Calculated properties

CsKH$_{2}$F$_{4}$ (I422) by HSE06@PBE → calculated band gap 8.6 eV
Li$_{5}$Mg$_{3}$ (Cmmm) by PBE → near-Fermi-level density of states (DOS, window half-width ≈ 0.4 eV) 0.456 states/eV per atom, VRH shear modulus G 10.72 GPa, Young's modulus (Voigt–Reuss–Hill average) 27.72 GPa, highest Γ-point phonon frequency of the simulation cell 354.9 cm-1, polycrystalline Poisson's ratio ν (Hill average) 0.293, longitudinal wave velocity of the polycrystalline aggregate 5.753 km s⁻¹